Simulation summary

compound	space group	theory	result
yttrium rhodium copper silicide (Y2Rh3CuSi4)	P-4m2	DFT-r2SCAN	plasma frequency 4.45 eV; rms Fermi velocity 4.96 ×10⁵ m/s; resistivity times mean free path 13.3 ×10⁻¹⁶ Ω m²; lowest plasma frequency 3.07 eV; highest plasma frequency 5.00 eV; resistivity times mean free path along best axis 10.5 ×10⁻¹⁶ Ω m²
Pd-Al compound Pd3Al7	Im-3m	DFT-r2SCAN	shear modulus 58.2 GPa; Young's modulus 150 GPa; Poisson ratio 0.29; density 5.09 g/cm³; hydrostatic bulk modulus 119 GPa; universal anisotropy index 0.22
barium copper hafnium selenide (Ba2Cu2HfSe5)	C2/m	r²SCAN+rVV10	elastic constant (C44) 25.9 GPa; elastic constant (C55) 30.7 GPa; elastic constant (C66) 38.5 GPa; elastic constant (C15) 2.7 GPa; elastic constant (C25) 1.5 GPa; elastic constant (C35) -0.2 GPa
Ba3ZnNb2O9 (barium zinc niobium oxide)	P-3m1	DFT-r2SCAN	r2SCAN gap without the coupling 3.36 eV